DFT results

Th4N2Sb2SO [C222], on the lattice of Th4N2Bi2SO by PBEsol (remark: doubtful: the gap is so narrow that the bands may be inverted) -> electron effective mass 0.21 m_0
Bi3O4Br [P4/mmm] by HSE06 -> electron effective mass 0.28 m_0
orthorhombic AlPb2NbO6 (aluminum lead niobium oxide) [Amm2] by r2SCAN (remark: doubtful) -> electron effective mass 1.29 m_0
tetragonal AuAlSiSe4 [I-4] by HSE06 -> electron effective mass 0.19 m_0
monoclinic Mg4ZnSeTe4 [Cm] by r2SCAN -> electron effective mass 0.19 m_0
beta-CuCNS [P63mc], -1.5% uniaxial strain parallel to [11-20] by mBEEF (remark: doubtful) -> electron effective mass 0.87 m_0
rhombohedral Mg2InSbO6 [R3] by revTPSS -> electron effective mass 0.30 m_0
orthorhombic Cs4Au2SbP [Amm2] by HSE06 -> electron effective mass 0.48 m_0
tetragonal PbZnSe2 (lead zinc selenide) [I-42d] by PBEsol (remark: doubtful: it relaxed to a cell whose proportions differ from the given one's by over 8%) -> electron effective mass 0.32 m_0
cubic krypton [Fm-3m], P = 8 GPa by LDA+SOC -> electron effective mass 0.33 m_0 [experimental value: Kr (solid, Fm-3m) at ambient pressure: electron mass 0.5 m_e (from Wannier series of methyl iodide impurity, impurity absorption spectra)]
cubic intermetallic MgZrCoIn [F-43m] by PBEsol -> electron effective mass 1.25 m_0
tetragonal NaCu2VTe4 (sodium copper vanadium telluride) [P-42m] by LDA -> electron effective mass 1.91 m_0
gamma-germanium(IV) nitride, biaxially strained by -2.4% in the (110) plane by PBEsol -> electron effective mass 0.35 m_0
Rb3TaTe4 [I-43m], +1.2% biaxial strain in the (001) plane by r2SCAN -> electron effective mass 0.84 m_0
orthorhombic SnSc2Se2Te2 [Imm2] by r2SCAN -> electron effective mass 0.52 m_0
trigonal Ba3SrGe2O6 [P-3m1], biaxially strained by -2% in the (10-10) plane by r2SCAN (remark: doubtful) -> electron effective mass 1.20 m_0
monoclinic NbVO5 (niobium vanadium oxide) [Cc], +1% uniaxial strain parallel to [010] by LAK (remark: doubtful) -> electron effective mass 1.99 m_0
triclinic C4H10Se [P1], biaxially strained by +0.5% in the (010) plane by rVV10 (remark: doubtful) -> electron effective mass 0.93 m_0
rhombohedral Ag7Zr6F31 (silver zirconium fluoride) [R-3], +0.5% uniaxial strain parallel to [11-20] by r2SCAN+rVV10+SOC -> electron effective mass 0.72 m_0
face-centered cubic argon, P = 4 GPa by r2SCAN+rVV10 -> electron effective mass 0.47 m_0 [experimental value: Ar (solid, Fm-3m) at ambient pressure: electron mass 0.45 m_e (from Wannier series of methyl iodide impurity, impurity absorption spectra)]
cubic Ag3TlZrS4 (silver thallium zirconium sulfide) [P-43m], constrained to the Ag3TlTiS4 lattice by BEEF-vdW (remark: doubtful) -> electron effective mass 0.54 m_0
monoclinic bismuth tetroxide [C2/c], biaxially strained by +3% in the (001) plane by PBEsol -> electron effective mass 0.56 m_0
beta-NaFeO2-type magnesium silicon nitride, P = 4 GPa by PBEsol -> electron effective mass 0.36 m_0
rhombohedral nickel monoxide [R-3m], +1.5% uniaxial strain parallel to [1-100] by PBEsol (remark: doubtful) -> electron effective mass 0.91 m_0
BaSe2S [P-421m] by TASK -> electron effective mass 0.67 m_0
C11H12FIN4O3 [P1], at 1 GPa by vdW-DF3-opt1 -> electron effective mass 1.77 m_0
monoclinic Sr6TeS4Se [C2/m], P = 2 GPa by HSE06 (remark: doubtful) -> electron effective mass 0.39 m_0
In3VO7 [R3m] by PBEsol -> electron effective mass 0.65 m_0
tetragonal Pb2Mg2SSe3 [P4mm] by GLLB-SC -> electron effective mass 0.44 m_0
orthorhombic CdZn3S3Se [Amm2] by LAK -> electron effective mass 0.19 m_0
monoclinic Cd5HgS3Te3 [Cm] by HLE17 -> electron effective mass 0.14 m_0
monoclinic Na3CrH6 (sodium chromium hydride) [C2/m] by HSEsol -> electron effective mass 0.65 m_0